Calculated properties

Formula  System  Method  Remark  Charge state stable throughout the band gap of amorphous InGaZnO4 [e]
V_O–2F complex near the a-SiO2/a-InGaZnO4 interface in model 2  1.2 angstroms inside the InGaZnO4 (amorphous) from interface 1  r2SCAN  one site in one model; shallow levels aren't counted  0.00